Computed values

formula & symmetry & case & theory & remark & result \\
\hline
Ir & No. 225 & substitutional silver (AgIr) & PBEsol on r2SCAN geometries & not checked against measurements & dissolution energy of Ag, referenced to bulk Ag 1.48 eV \\
TiC & No. 225 & gold atom occupying a titanium lattice site (AuTi) & optB86b-vdW on r2SCAN geometries & not checked against measurements & solution energy of Au relative to bulk Au and bulk Ti 6.99 eV \\
TaC & Fm-3m & N trapped at a vacancy of Ta, N next to 5 Ta, host C displaced off the lattice sites, including the vacancy's formation, N taken from N2 gas, removed Ta referred to the pure element & PBEsol on rescaled r2SCAN geometries & not checked against measurements & solution energy without ZPE correction 4.49 eV; solution energy with zero-point vibrational energy (ZPVE) evaluated at the r2SCAN level 4.50 eV \\
additional molybdenum atom in the amorphous WN matrix & - & largest interstitial voids as initial sites, relaxed, arithmetic mean over sites & PBEsol on r2SCAN geometries & not checked against measurements; a learned potential made the glass & E$_{sol}$ (ref. bulk Mo) -0.45 eV \\
additional silicon atom in the amorphous Ti$_{47}$N$_{33}$O$_{20}$ matrix & - & largest interstitial voids as initial sites, relaxed, arithmetic mean over sites & RPBE on r2SCAN geometries & not checked against measurements; a learned potential made the glass & E$_{sol}$ (ref. bulk Si) 1.34 eV \\
Si$_{40}$C$_{44}$H$_{60}$ model of a-SiC:H at 42 at% H & - & one CO molecule, lowest-energy site in one cell, centered 2.43 Å from the nearest atom of the pristine glass, shortest contact C–H 2.40 Å & rev-vdW-DF2 on r2SCAN+rVV10 geometries & not checked against measurements; the glass is a bond-switching model; for the intact gas, which may also react with the glass & E$_{sol}$ (vs. free gas, < 0 if bound) -0.21 eV \\
an extra Mo atom in amorphous Ta2O5 & - & charge +6, Fermi level at mid-gap, mean over cells' lowest sites & r2SCAN+rVV10 on r2SCAN geometries & not checked against measurements; a learned potential made the glass & E$_{sol}$ (ref. bulk Mo) -1.82 eV; dissolution energy with respect to a free Mo atom -7.80 eV \\
MoC & P-6m2 & Al on Mo's site & optB86b-vdW on r2SCAN geometries & not checked against measurements & solution energy of Al relative to bulk Al and bulk Mo 2.81 eV \\
additional Mg atom in phosphosilicate glass (PSG) containing one P atom for every eight Si atoms & - & charge state 0, averaged over the lowest-energy site in each cell & PBEsol on r2SCAN geometries & not checked against measurements; the glass is a bond-switching model & E$_{sol}$ (ref. bulk Mg) -1.26 eV; dissolution energy with respect to a free Mg atom -2.98 eV \\
additional cadmium atom in the amorphous SiO$_{2}$ matrix & - & charge q = +1, E$_{F}$ − E$_{VBM}$ = E$_{g}$/2, mean of the per-cell minimum-energy sites & r2SCAN & not checked against measurements; a learned potential made the glass & E$_{sol}$ (ref. bulk Cd) 1.71 eV; dissolution energy with respect to a free Cd atom 0.63 eV \\
single Rh impurity in hydrogenated a-SiC with 42% H & - & charge q = +3, E$_{F}$ − E$_{VBM}$ = E$_{g}$/2, mean of the per-cell minimum-energy sites & HSE06 on r2SCAN geometries & not checked against measurements; the glass is a bond-switching model & dissolution energy with respect to a free Rh atom 0.80 eV \\
RuTi & Pm-3m & Mo on Ru's site, rich limits set by the pure elements or spontaneous vacancies, ignoring other compounds & PBEsol on r2SCAN geometries & not checked against measurements & defect formation energy of dissolved Mo, Ru-rich chemical potentials, bulk Mo reference 0.88 eV; defect formation energy of dissolved Mo, Ti-rich chemical potentials, bulk Mo reference -0.63 eV \\
Ir dissolved interstitially in amorphous silicon nitride SiN:H with 20% H & - & charge state 0, averaged over the lowest-energy site in each cell & PBEsol on r2SCAN geometries & not checked against measurements; the glass is a bond-switching model; this method may prefer other sites & E$_{sol}$ (ref. bulk Ir) 1.66 eV; dissolution energy with respect to a free Ir atom -6.72 eV \\
Al3Sc & Pm-3m & Ti on Al's site, rich limits set by the pure elements or spontaneous vacancies, ignoring other compounds & optB86b-vdW on r2SCAN geometries & not checked against measurements & defect formation energy of dissolved Ti, Al-rich chemical potentials, bulk Ti reference 0.71 eV; defect formation energy of dissolved Ti, Sc-rich chemical potentials, bulk Ti reference 0.08 eV \\
additional rhodium atom in the amorphous Zr$_{41}$Si$_{11}$N$_{48}$ matrix & - & largest interstitial voids as initial sites, relaxed, arithmetic mean over sites & RPBE on r2SCAN geometries & not checked against measurements; a learned potential made the glass & E$_{sol}$ (ref. bulk Rh) -0.04 eV \\
additional zinc atom in the amorphous Si$_{3}$N$_{4}$ matrix & - & charge state 0, averaged over the lowest-energy site in each cell & PBEsol on r2SCAN geometries & not checked against measurements; a learned potential made the glass; the guest binds to a flaw of the glass in some cells & E$_{sol}$ (ref. bulk Zn) 0.64 eV; dissolution energy with respect to a free Zn atom -0.94 eV \\
hydrogenated amorphous carbon (a-C:H) with 36% H (modelled as C96H54) & - & one N2 molecule, at one cell's lowest site, centred 2.33 Å from the nearest atom of the undisturbed glass, closest contact N to H 2.41 Å & rev-vdW-DF2 on r2SCAN+rVV10 geometries & not checked against measurements; the glass is a bond-switching model; for the intact gas, which may also react with the glass & E$_{sol}$ (vs. free gas, < 0 if bound) -0.05 eV \\
ScAl & No. 221 & O trapped at a vacancy of Sc, O with 2 Al and 3 Sc neighbors, incl. vacancy formation, μ_O from H$_{2}$O with H$_{2}$ released, μ_Sc from pure Sc & PBEsol on rescaled r2SCAN geometries & not checked against measurements; a site further from the vacancy may bind it more & solution energy without ZPE correction -0.72 eV; solution energy with zero-point vibrational energy (ZPVE) evaluated at the r2SCAN level -0.94 eV \\
Pd2Si & P-62m & F trapped at a vacancy of Pd, the lowest of the inequivalent Pd sites, F next to 1 Si, including the vacancy's formation, F taken from HF with release of H2, removed Pd referred to the pure element & RPBE on rescaled r2SCAN geometries & not checked against measurements & solution energy without ZPE correction 2.40 eV; solution energy with zero-point vibrational energy (ZPVE) evaluated at the r2SCAN level 2.35 eV \\
amorphous TiSi2O6 & - & one H2 molecule, at one cell's lowest site, centred 3.01 Å from the nearest atom of the undisturbed glass, closest contact H to O 2.72 Å & rev-vdW-DF2 on r2SCAN+rVV10 geometries & not checked against measurements; a learned potential made the glass & E$_{sol}$ (vs. free gas, < 0 if bound) -0.14 eV \\
Ti & No. 194 & O trapped at a vacancy, O neighboring 5 Ti, incl. vacancy formation, μ_O from H$_{2}$O with H$_{2}$ as product & RPBE on rescaled r2SCAN geometries & not checked against measurements; a site further from the vacancy may bind it more & solution energy without ZPE correction -0.70 eV; solution energy with zero-point vibrational energy (ZPVE) evaluated at the r2SCAN level -0.91 eV \\
an extra Rh atom in amorphous Si3N4 & - & charge 0, mean over cells' lowest sites & PBEsol on r2SCAN geometries & not checked against measurements; a learned potential made the glass; the guest binds to a flaw of the glass in some cells & E$_{sol}$ (ref. bulk Rh) 1.80 eV; dissolution energy with respect to a free Rh atom -4.87 eV \\
additional bismuth atom in the amorphous SiO$_{2}$ matrix & - & charge q = +2, E$_{F}$ − E$_{VBM}$ = E$_{g}$/2, mean of the per-cell minimum-energy sites & PBEsol on r2SCAN geometries & not checked against measurements; a learned potential made the glass & E$_{sol}$ (ref. bulk Bi) 4.18 eV; dissolution energy with respect to a free Bi atom 1.28 eV \\
an extra Ir atom in amorphous Ta36Si14N50 & - & relaxed from the largest voids, mean over sites & RPBE on r2SCAN geometries & not checked against measurements; a learned potential made the glass; the glass settled further at some sites & E$_{sol}$ (ref. bulk Ir) 0.46 eV \\